B on Hf's site in monoclinic HfO2 [P21/c] (charge -1, B relaxed off the site, like an interstitial beside a vacancy) was studied in DFT (PBEsol), where its distance r(B–O) to the nearest O (counting atoms neighbouring B or its initial position) equals 1.37 angstrom, its B–O bond-stretching force constant (closest O atom among the neighbours of B and of its original site) equals 25.1 eV/Å², its 2nd shortest B–O distance, counting neighbors of B and of its unrelaxed position equals 1.38 angstrom, its B–O stretching force constant for the 2nd nearest O atom among the neighbors of B and of its initial site equals 22.6 eV/Å², its interatomic distance from B to its 3rd nearest O among the neighbours of B and of its original site equals 1.41 angstrom and its B–O stretching force constant for the 3rd nearest O among the neighbors of B and of its initial site equals 19.3 eV/Å². A B atom occupying a Be lattice site in wurtzite beryllium monoxide (charge state +1) was studied in DFT (PBEsol), where its B–O distance to the 4 nearest O neighbors equals 1.51 angstrom and its stretching force constant between boron and each of its 4 nearest oxygen atoms equals 7.6 eV/Å². Within DFT (r2SCAN), B on Mg's site in MgO [Fm-3m] (charge +1, B relaxed off the site) is found to have a length of each of the 3 shortest B–O contacts, counting neighbors of B and of its unrelaxed position of 1.41 angstrom, a k_stretch(B–O) for the 3 nearest O neighbouring B or its starting site of 18.9 eV/Å², a length of the 4th to 6th shortest B···O contacts among O atoms neighboring B or its site before relaxation of 2.83 angstrom and a stretching constant k(B–O) for the 4th–6th nearest O among atoms neighboring B or its starting site of -1.6 eV/Å². Within DFT (PBEsol), a B atom occupying an In lattice site in bixbyite diindium trioxide (B displaced from the C2 In site (B_i–V_In-like), q = 0) is found to have a d(B–O) for the 5th closest O atom among the neighbours of B and of its initial site of 3.11 angstrom, a B–O bond-stretching force constant (5th closest O atom among the neighbours of B and of its original site) of -0.6 eV/Å², a d(B–O) for the 6th closest O atom among the neighbours of B and of its initial site of 3.37 angstrom and a B–O bond-stretching force constant (6th closest O atom among the neighbours of B and of its original site) of -0.6 eV/Å².